When α-quartz SiO2(0001) after exchange of 3.5 O/nm² for F at a F:O ratio of 2:1, starting from the bare siloxane termination (A = 1.44 nm² per surface cell) is calculated with r2SCAN+rVV10 (remark: a rebuilt layer, which a real surface needn't reach; from a provisional projection), the mean pre-modification ICOHP of the unbroken back bonds to O for a lifted surface Si atom that binds 1 added F is -9.12 eV and the avg. intact Si-O back-bond ICOHP (after modification, lifted surface Si bonded to 1 added F) is -8.83 eV.
When a Ga atom (bonded to 4 O; 3.94 Å from the defect) (the lower in coupling of 2 such) at an O vacancy (charge +2; the missing O was bonded to 3 Ga; nearest metals Ga at 2.1 Å, Ga at 2.6 Å, Ga at 2.7 Å, Ga at 2.9 Å and Ga at 3.8 Å) in amorphous Ga-Zn-O with Ga:Zn = 5:1 is calculated with LAK on r2SCAN geometries (remark: such values missed their lab check; a learned potential made the glass; includes a lasting rearrangement of the glass), the NQCC C_Q for Ga-71 is 15.0 MHz.
When an O atom (bonded to 1 In, 1 Ga and 2 Zn; 3.49 Å from the defect) at an O vacancy (charge 0; the missing O was bonded to 4 Zn; nearest metals Zn at 1.6 Å, Zn at 1.6 Å, Zn at 1.7 Å, Zn at 2.1 Å and Ga at 3.5 Å) in In-Ga-Zn oxide (amorphous, 5:1:6 metal atomic ratio) is calculated with HSE06 on r2SCAN geometries (remark: such values missed their lab check; a learned potential made the glass), the ¹⁷O quadrupole coupling C_Q (eQV_zz/h) is 2.22 MHz.
When C on O's site next to C on O's site in alpha-Al2O3 (R-3c) (charge +1, spin 1/2, about C1 symmetry, nucleus: Al with 5 O at 1.86 to 1.97 Å and 1 C at 2.04 Å, 2.78 Å from the atom with the most spin) is calculated with PBEsol on HSE06 geometries (remark: the sign means little, as η is near 1), the ²⁷Al quadrupolar coupling constant is 3.55 MHz.
When a Ga atom (bonded to 5 O; 3.44 Å from the defect) at interstitial H (charge -1; as H on metal; nearest metals Ga at 1.7 Å, Ga at 1.9 Å, In at 3.3 Å, Ga at 3.4 Å and Ga at 3.4 Å) in amorphous In-Ga oxide (In:Ga = 1:2) is calculated with LAK on r2SCAN geometries (remark: such values missed their lab check; a learned potential made the glass; usually not the lowest form at this charge), the NQCC C_Q for Ga-71 is -15.7 MHz.
We ran PBEsol on HSE06 geometries on a Zr-for-Hf substitution adjacent to a Ca-for-Hf substitution in monoclinic HfO2 (charge -1, spin 1/2, about C1 symmetry, nucleus: O with 1 O at 2.13 Å and 4 Hf at 2.21 to 2.34 Å, 2.13 Å from the atom with the most spin) (remark: this charge is never the stable one) and found that its isotropic ¹⁷O HFCC is -50.2 MHz, its uniaxial hyperfine constant b of the oxygen-17 nucleus (A∥ = a + 2b) is -53.3 MHz, its ¹⁷O quadrupolar coupling constant C_Q is -5.18 MHz and its integrated spin magnetization in the atom's Voronoi volume is 0.339 electrons.
When the oxidative addition of NH3 to Ir(hfac)(CO)2 in the gas phase, giving IrH(hfac)(NH2)(CO)2 (hfac: hexafluoroacetylacetonate) is calculated with PW6B95-D3(BJ)//ωB97X-D3(BJ) (remark: the same calculation in ωB97M-V missed its lab check on activation energies), the enthalpy of the singlet transition state relative to the separated reactants at 298 K is 145.0 kJ/mol.
When a Ga atom (bonded to 4 O at 1.82 to 1.89 Å) (the 3rd highest in coupling of 5 such) in amorphous In-Ga-O with In:Ga = 1:5 (no defects, quench #6) is calculated with r²SCAN (remark: such values missed their lab check; a learned potential made the glass), the NQCC C_Q for Ga-71 is -13.0 MHz and the asymmetry parameter of the nuclear quadrupole interaction is 0.55.
When a Zn atom (bonded to 4 O at 1.94 to 2.11 Å) in amorphous In-Ga-Zn oxide (In:Ga:Zn = 4:1:1) (defect-free, quenched sample 6) is calculated with HSE06 on r2SCAN geometries (remark: such values missed their lab check; a learned potential made the glass; the sign means little, as η is near 1), the C_Q(⁶⁷Zn) is -18.5 MHz.
We ran RPBE on r2SCAN geometries on substitutional Zr on the Ti site in amorphous Ti38B25N37 (average over sites) (remark: not checked against measurements; a learned potential made the glass; sites were chosen for an easy hop of the host's atom) and found that its binding energy to a neighboring Ti vacancy (positive = attractive) is 0.30 eV, its jump barrier into an adjacent titanium vacancy is 0.92 eV and its vacancy-mechanism activation energy referenced to Ti self-diffusion, ΔE_m − E_b with E_b positive for attraction is -0.54 eV.
When an ordered monolayer of the sulfonic acid C12H26O3S (R-SO3H → RSO3* + ½ H2, R = dodecyl) on clean Ir(111) is calculated with r2SCAN+rVV10 on rev-vdW-DF2 geometries (remark: not checked against measurements; a thicker slab probably binds a little more strongly; a small difference, which magnifies errors), the reaction energy ΔE_r per molecule inserted into the monolayer (from 3.93 to 4.49 molecules/nm², negative if downhill) is -2.2 eV and the reaction energy ΔE_r per molecule inserted into the monolayer (from 4.49 to 5.24 molecules/nm², negative if downhill) is -1.2 eV.
When a Mg-for-Ga substitution adjacent to a Fe-for-Ga substitution in wurtzite GaN (lowest-energy configuration for each charge state) is calculated with r²SCAN (remark: not checked against measurements), the relaxation volume of the defect with charge 0 is 2.5 Å^3, the strain derivative of the formation energy in charge state 0 under tensile biaxial strain in the (001) plane is -66 meV/%, the dE_f/dε for uniaxial stress ∥ [100] (ε > 0 in tension, q = 0, min. over orientations) is -47 meV/% and the strain derivative of the defect formation energy for uniaxial stress along [100] (tensile strain positive), charge state 0, maximum over defect orientations is -10 meV/%.
When Nb at the Σ5 (310)[001] symmetric tilt grain boundary in fcc Rh (one solute atom per 0.91 nm²) is calculated with r²SCAN (remark: only its sign was checked against measurements), the effect of solute on work of separation, per solute atom, Rice-Wang (positive = cohesion-enhancing, negative = embrittling), ground-state solute site on either fracture surface is -0.14 eV and the change in the Griffith work of interfacial separation due to the solute (most stable site on either fracture surface) is -0.02 J m⁻².
When random substitution of nitrogen by boron in TiN (Fm-3m, cubic) (c = 12.0/100 per lattice site, or 24% relative to N sites only) is calculated with LDA on PBEsol geometries, the g(E_F), electronic density of states per atom at the Fermi level is 0.36 states/(eV atom).
We ran transition-state theory on HSE06//r2SCAN+rVV10 with r2SCAN+rVV10's prefactor on an isolated In atom on Cl–Si(111) with one Cl bonded to every outermost Si atom (remark: the same calculation in r2SCAN+rVV10 missed its lab check on barriers; the program warned about an electronic state; may depend on the cell and k-mesh; only a scale, as the barrier is under 3 kT) and found that its k_hop per path along the easiest direction (T = 250 °C) is 1e+11 s⁻¹ and its k_hop per path along the easiest direction (T = 400 °C) is 1.8e+11 s⁻¹.
When Sn on Si's site in NbSi2 (P6222) (rich limits set by the pure elements or spontaneous vacancies, ignoring other compounds) is calculated with RPBE on r2SCAN geometries (remark: not checked against measurements), the heat of solution of bulk tin at the Nb-rich limit is 0.75 eV and the heat of solution of bulk tin at the Si-rich limit is 1.54 eV.
We ran LAK ΔSCF on r2SCAN geometries on a Zn atom (neighbours O at 1.92, 1.95, 1.96 and 2.07 Å; nearest metal Zn at 2.64 Å) in amorphous In-Zn-O with In:Zn = 1:2 (no defects, quench #5) (remark: not checked against measurements; a learned potential made the glass) and found that its core-electron binding energy shift ΔCEBE of Zn 2p from the Zn mean in the defect-free film is 0.00 eV.
We ran r²SCAN on an O atom (bonded to 1 Ga and 3 Zn; 3.32 Å from the defect) at interstitial H (charge -1; as a hydroxyl; nearest metals Zn at 2.4 Å, Zn at 2.5 Å, Ga at 2.6 Å, Zn at 2.7 Å and Ga at 3.2 Å) in amorphous Ga-Zn oxide (Ga:Zn = 1:2) (remark: not checked against measurements; a learned potential made the glass; the structure isn't a minimum in HSE06; metals trap two of the electrons, and in HSE06 such forms are almost never as stable as charge +1; includes a lasting rearrangement of the glass; without the cell's charged background, about 0.2 eV higher per unit of positive charge; with the core hole its sign may differ) and found that its initial-state O 1s core-level shift (CLS) from the mean O binding energy in the defect-free film is -0.12 eV and its O 1s binding energy shift in the initial-state approximation, relative to the same atom without the defect is 0.40 eV.
When Al(dmap)(CH3) adsorbed on Al-terminated θ-CuAl2(001) precovered with 3.3 dmap per nm² (1.83 nm² cell, dmap: 1-dimethylamino-2-propoxide) is calculated with optB88-vdW//rev-vdW-DF2 (remark: the same calculation in rev-vdW-DF2 missed its lab check on clean surfaces), the energy of formation from Al(s), CH4(g), H2O(g), NH3(g) and H2(g) is 4.23 eV.
We ran r²SCAN on an Ir interstitial in Ti2AlN (P63/mmc, hexagonal) and found that its Ir magnetic moment is 0 Bohr magnetons, its relaxation volume ΔV_rel is 12.4 Å^3, its closest Ir-Al contact is 2.28 Å and its closest Ir-Ti contact is 2.58 Å.
We ran HSE06 on r2SCAN+rVV10 geometries on vacancy-compensated Ca-doped Pca2₁ ZrO2, Ca on 6.25% of cation sites and vacancies on 3.12% of O sites ((001) film, biaxial strain ε = 0%, one Zr30Ca2O62 quasirandom cell, lowest-lying unconstrained +P to −P path found, 32 f.u.) (remark: the polar phase is strongly distorted) and found that its calculated VBM–CBM gap (at the transition state) is 4.88 eV.
We ran r²SCAN on a Zn atom (bonded to 4 O; 3.71 Å from the defect) at an O vacancy with one H 3.4 Å away (charge -1; as H on metal; the missing O was bonded to 3 In and 1 Zn; the metals nearest to the vacant site are In at 1.7 Å, In at 2.0 Å, In at 2.4 Å, In at 2.5 Å and Zn at 3.7 Å) in amorphous In-Zn-O with In:Zn = 5:1 (remark: not checked against measurements; a learned potential made the glass; the structure isn't a minimum in HSE06; it may ionize in a larger cell; metals trap two of the electrons, and in HSE06 such forms are almost never as stable as charge +1; without the cell's charged background, about 0.2 eV higher per unit of positive charge; with the core hole its sign may differ) and found that its initial-state Zn 1s core-level shift (CLS) from the mean Zn binding energy in the defect-free film is -0.24 eV and its Zn 1s binding energy shift in the initial-state approximation, relative to the same atom without the defect is 0.19 eV.
We ran r²SCAN on an interstitial O2 molecule in amorphous In-Ga-Zn oxide (In:Ga:Zn = 1:1:2) (at a site beside a void where it rests at charge 0 as a triplet O2 molecule, with O bonded to no metal, and O bonded to no metal) (remark: a learned potential made the glass; not checked against measurements, and a related check on crystals missed; one site in one model; includes a lasting rearrangement of the glass) and found that its transition level ε(0/2−) measured down from the CBM is 0.42 eV, its transition level ε(0/−) measured down from the CBM is 0.55 eV and its transition level ε(−/2−) measured down from the CBM is 0.28 eV.
When rock-salt MgO with 2 Y for Mg and 1 Mg vacancy in 16 formula units (lowest arrangement found, stress-free, space group C2, pseudocubic axes a ≤ b ≤ c) is calculated with LDA (remark: the same calculation in r2SCAN+rVV10 missed its lab check), the soft TO mode frequency for E ∥ a is 299 cm^-1, the ω_soft (E ∥ b) is 292 cm^-1, the frequency of the soft mode polarized along c is 292 cm^-1, the soft-mode fraction of the ionic dielectric constant along a is 0.12, the soft-mode fraction of the ionic dielectric tensor component ε_ion,bb is 0.12 and the relative weight of the soft mode in the phonon part of the permittivity (E ∥ c) is 0.12.
We ran rev-vdW-DF2 on the Al(C2H5)Cl2 adsorbate on the Al/Ru-terminated RuAl(110) facet and found that its ΔE_ZPE,ads is -0.02 eV, its Bader charge on the adsorbate (net) is -0.11 e, its ΔWF on adsorption, 1.01 nm² per adsorbate is -0.10 eV and its harmonic ν_max of the adsorbate is 3001 cm^-1.
We ran r2SCAN ΔSCF on r2SCAN+rVV10 geometries on an Al atom (in C2H6Al; bonded to 2 C, and to 2 O of the surface) of the adsorbed product of the step O-H* + AlMe3 → O-AlMe2* + CH4 on hydroxylated (0001) surface of hexagonal La2O3 with 10.0 OH groups per nm² (adsorbed at an areal density of 0.83/nm²) (remark: not checked against measurements; one of several forms of this termination; the surface is metastable, as it has a lower form; the product may have lower forms; a little less sure, as it converged slowly) and found that its Al 2p3/2 binding energy shift relative to Al bonded to 3 C in gas-phase trimethylaluminum is -3.10 eV and its screening contribution to the Al 2p3/2 binding-energy shift relative to gas-phase TMA (Al bonded to 3 C) is -1.26 eV.
When an O atom (bonded to 3 In and 1 Zn; 3.49 Å from the defect) at interstitial H (charge +1; as a hydroxyl; nearest metals In at 2.6 Å, Zn at 2.7 Å, In at 2.8 Å, Zn at 2.9 Å and In at 3.0 Å) in In-Ga-Zn oxide (amorphous, 1:2:1 metal atomic ratio) is calculated with LAK on r2SCAN geometries (remark: such values missed their lab check; a learned potential made the glass), the ¹⁷O quadrupole coupling C_Q (eQV_zz/h) is 3.67 MHz.
When a Si vacancy near the interface of HfO2 on Si(001) (0.3 Å into the Si from interface 2, the lower (001) face of Si against HfO2, at a site bonded to 2 O + 2 Si) is calculated with r²SCAN (remark: one site in one model; shallow levels aren't counted; includes a wider rearrangement of the stack), the defect charge stable across the Si bandgap is 0.00 e.
When a N-for-O substitution adjacent to an In-for-Zn substitution in B4 ZnO (charge +1, spin 1/2, about C1 symmetry, nucleus: O with 4 Zn at 1.97 to 1.99 Å, 3.12 Å from the atom with the most spin) is calculated with DD-PBE0 on HSE06 geometries, the isotropic ¹⁷O HFCC is -10.4 MHz, the uniaxial hyperfine constant b of the oxygen-17 nucleus (A∥ = a + 2b) is -7.65 MHz, the ¹⁷O quadrupolar coupling constant C_Q is -0.54 MHz and the integrated spin magnetization in the atom's Voronoi volume is 0.043 electrons.
We ran PBE0-D3(BJ)/SMD//B3LYP-D4 on the Br2-induced oxidation in water of the In–Sb linkage in an InCl2(H2O)–SbH2 cluster representing InSb (multistep oxidation in 1 M etchant with 3 extra explicit solvent waters) (remark: this method missed its lab check; no saddle was found, so a constrained structure stands in for it; in ωB97M-V/SMD it lies below a neighboring minimum, so is no barrier from that side; includes the metal's uptake of water; the metal may hold too few waters) and found that its Gibbs energy of TS-1 relative to the free reactants, Sb-Br forms and Br-Br breaks, at 25 °C is 14.5 kJ/mol.
When ZrO2 (P21/c, monoclinic) (isostructural with baddeleyite, unique axis b, β = 99°, axis convention a < b < c) is calculated with r²SCAN, the net Bader charge of O on the site with 4 Zr and 2 O nearest neighbors is -1.36 e, the net Bader charge of O on the site with 3 Zr nearest neighbors is -1.31 e and the net Bader charge of Zr on the site with 7 O nearest neighbors is 2.68 e.
We ran PBEsol on r2SCAN geometries on Nb diffusion by exchange with a vacancy in Ni2Al3 (P-3m1, trigonal) (Al-substitutional, in a pair with V_Al, rich limits at Δμ_i = 0 or zero vacancy formation energy, whichever is reached first, without other compounds) (remark: the same calculation in r2SCAN missed its lab check; a structure wasn't relaxed in its final electronic state; an upper bound; diffusion in real samples may be far faster) and found that its activation energy of diffusion with equilibrium vacancies, Ni-rich is 2.51 eV and its activation energy of diffusion with equilibrium vacancies, Al-rich is 3.55 eV.